DFT results

Within r²SCAN, the (0001) surface plane of TiZn3 (P6_3/mmc) (4.3 Å film) is found to have a density of states within about 0.2 eV of the Fermi level of 0.690 states/eV per atom.
Within r²SCAN, the (110) surface of PdAu8 (I4/mmm) (6.1 Å film) (remark: doubtful) is found to have a density of states within about 0.2 eV of the Fermi level of 0.320 states/eV per atom.
Within r²SCAN+rVV10, the (11-20) surface plane of SrAl (R-3m) (8.9 Å film) is found to have a density of states within about 0.2 eV of the Fermi level of 0.992 states/eV per atom.
The (100) surface plane of Ta2NbMo8 (C2/m) (7.8 Å film) was studied in r²SCAN+SOC, where its density of states within about 0.2 eV of the Fermi level equals 0.981 states/eV per atom.
Within WC, the (100) surface of CaGa2Al2 (P4/nmm) (4.3 Å film) (remark: doubtful) is found to have a density of states within about 0.2 eV of the Fermi level of 0.397 states/eV per atom.
Within HSE, the (10-10) surface of BaCa3Pd (P63/mmc) (7.0 Å film) (remark: doubtful) is found to have a density of states within about 0.2 eV of the Fermi level of 0.586 states/eV per atom.
Within vdW-DF3-opt2, Mg2La2Sb2N (I4/mmm) is found to have a density of states within about 0.2 eV of the Fermi level of 0.353 states/eV per atom.
Within GGA-PBEsol, a (100)-cut slab of Sr2Ni3 (about 8 Å thick, with Ca for the outermost Sr) is found to have a density of states within about 0.2 eV of the Fermi level of 0.933 states/eV per atom, a spin polarisation near the Fermi level of -23.00 % and a largest spin moment on one atom of 0.293 μB.
Within HISS, the (010) surface plane of WAlO4 (P2_1/c) (6.8 Å film) is found to have a density of states within about 0.2 eV of the Fermi level of 0.377 states/eV per atom.
Within TM, a (100)-cut slab of PdAg4Sn (about 9 Å thick (on the ordered crystal's own axes), with Au for the outermost Ag) (remark: doubtful) is found to have a density of states within about 0.2 eV of the Fermi level of 0.260 states/eV per atom.
Within DFT-LDA, a (111)-cut slab of Y2Ni6B (about 9 Å thick (on the ordered crystal's own axes), with La for the outermost Y) is found to have a density of states within about 0.2 eV of the Fermi level of 0.582 states/eV per atom.
Within r²SCAN, a (110)-cut slab of Cs2Rh2NiS4 (about 8 Å thick (on the ordered crystal's own axes), with O for the outermost S) is found to have a density of states within about 0.2 eV of the Fermi level of 0.260 states/eV per atom, a spin polarisation near the Fermi level of -61.27 % and a largest spin moment on one atom of 0.531 μB.
Within BLYP, TiPd8 (I4/mmm) is found to have a density of states within about 0.2 eV of the Fermi level of 0.944 states/eV per atom.
Within BEEF-vdW, the (10-11) surface of Co4Pd (P-3m1) (8.8 Å film) is found to have a density of states within about 0.2 eV of the Fermi level of 1.032 states/eV per atom, a spin polarisation near the Fermi level of -73.17 % and a largest spin moment on one atom of 1.889 μB.
Within r²SCAN+SOC, the (100) surface plane of Au3Ag (I4/mmm) (8.1 Å film) (remark: doubtful) is found to have a density of states within about 0.2 eV of the Fermi level of 0.335 states/eV per atom.
Within r²SCAN+SOC, the (11-20) surface plane of PtCu2 (P-3m1) (4.0 Å film) is found to have a density of states within about 0.2 eV of the Fermi level of 0.616 states/eV per atom.
Within GGA-PBEsol, a (10-10)-cut slab of Ni2InGa2 (about 11 Å thick (on the ordered crystal's own axes), with Zn for the outermost Ga) is found to have a density of states within about 0.2 eV of the Fermi level of 0.485 states/eV per atom.
Within HSE, the (11-20) surface of Ti4AlC2S (P-6m2) (4.7 Å film) is found to have a density of states within about 0.2 eV of the Fermi level of 0.464 states/eV per atom.
Within HSE03, NbRu3 (I4/mmm) is found to have a density of states within about 0.2 eV of the Fermi level of 0.822 states/eV per atom and a mean Fermi velocity of 5.781 10⁵ m/s.
Within optPBE-vdW, the (010) surface plane of CoGa2 (Fddd) (8.7 Å film) is found to have a density of states within about 0.2 eV of the Fermi level of 0.737 states/eV per atom.
The (100) surface plane of MgAgCu2 (I-4m2) (7.7 Å film) was studied in DFT-LDA (remark: doubtful), where its density of states within about 0.2 eV of the Fermi level equals 0.329 states/eV per atom.
The (11-20) surface plane of HfNbCN (P3m1) (6.2 Å film) was studied in HSE, where its density of states within about 0.2 eV of the Fermi level equals 0.404 states/eV per atom.
The (100) surface of Ca3Pt2Au (Cmmm) (9.8 Å film) was studied in GGA-PBEsol, where its density of states within about 0.2 eV of the Fermi level equals 0.315 states/eV per atom.
Within r²SCAN+D3(BJ)-ATM, Ag5Cu3 (C2/m) is found to have a density of states within about 0.2 eV of the Fermi level of 0.262 states/eV per atom.